Crystal; Case; Method; Remark; Stable charge state across the GaAs band gap [e]
Ga dangling bond (backed by two As and one O) with Ge in place of the Ga near the interface of Al2O3 on Ga-terminated GaAs(001); 0.7 Å into the GaAs from interface 1, the upper cation-terminated (001) face of GaAs against Al2O3; TASK; "one site in one model; shallow levels aren't counted"; 0.00